formula; symmetry; system; theory; remark; heat of formation [eV/atom]; measured
tetragonal IrCoAl2 intermetallic; P4/mmm; -; SevenNet-l3i5 (machine-learned potential); -; -0.8; -
orthorhombic magnesium lithium phosphide MgLiP; Pnma; -; DFT (PBE); -; -0.7; -
cubic ordered BaZr0.5Ti0.5O3; Fm-3m; -; r2SCAN meta-GGA; -; -3.5; -
tetragonal In5GaBi6 intermetallic; P-4m2; -; DFT-LDA; -; 0.0; -
Sn5SbAs6; Cm; -; DFT (PBEsol); doubtful: it includes the strain energy of another functional's geometry; 0.0; -
rhombohedral tantalum zirconium nitride Ta3Zr2N5; R-3m; -; MACE-MPA-0 (machine-learned potential); -; -1.3; -
Hf2ZrTiO8; Pmm2; -; vdW-DF2; doubtful: it includes the strain energy of another functional's geometry; -3.7; -
orthorhombic hafnium nickel silicide HfNiSi2; Pmma; -; DFT (PBE); -; -0.5; -
WTi2VSi4; Pmm2; -; SevenNet-l3i5 (machine-learned potential); doubtful: it relaxed to a cell whose proportions differ from the given one's by over 8%; -0.5; -
MgSnO2; P4mm; -; DFT-LDA; -; -2.1; -
orthorhombic Co3O2F4; Pmn21; -; RPBE; "not the ground state; doubtful: it includes the strain energy of another functional's geometry"; -1.4; -
tetragonal cupric sulfide (CuS); P42/mmc; -; PBEsol+D3; -; -0.2; CuS (covellite, P63/mmc): formation enthalpy -54.6 kJ/mol, or -0.283 eV/atom (298.15 K)
Ca7Co2VO12; R32; -; PBE+U; -; -2.8; -
orthorhombic Fe2PtPdNi4 intermetallic; Pmmm; -; DFT (PBE); doubtful: it includes the strain energy of another functional's geometry; -0.1; -
MnCl2; -; sheet; revPBE; not the ground state; -1.3; -
matlockite-type bismuthyl iodide; -; -; PBE+D3(BJ); -; -1.2; -
orthorhombic ordered InP0.375As0.625; Amm2; -; PET-OMat-S (machine-learned potential); -; -0.2; -
rhombohedral ordered Ga0.2Sc0.4In0.4N; R3m; -; revPBE; doubtful: it includes the strain energy of another functional's geometry; -0.6; -
HfVN2; P-6m2; -; DFT (PBEsol); -; -1.4; -
Y4Sb2Te3; P-43m; -; DFT-LDA; doubtful: it includes the strain energy of another functional's geometry; -0.7; -
Sc2TaNbO8; I-4; -; r2SCAN meta-GGA; -; -3.4; -
orthorhombic ordered Cd0.8Hg0.2Se0.4Te0.6; Imm2; -; DFT (PBE); -; -0.4; -
hexagonal copper calcium phosphide CuCaP; P-62m; -; PET-OMAD-S+D3(BJ) (machine-learned potential); -; -0.9; -
tetragonal ordered Ba0.5Sr0.5ZrO3; P4/mmm; -; DFT (PBEsol); -; -3.4; -